Computed values

DD-PBE0 gives hydrogen interstitial (H_i) in a-In-Sn-Zn-O with In:Sn:Zn = 4:1:1 (EF at the CBM, referenced to ½H₂) (remark: a learned potential made the glass; not checked against measurements) a SD over samples of the formation energy at the ground-state site, q = +1 of 0.13 eV and a sample-to-sample spread (1σ) in the formation energy at the most stable site for charge -1, taking only the hydride form for charge -1 of 0.19 eV.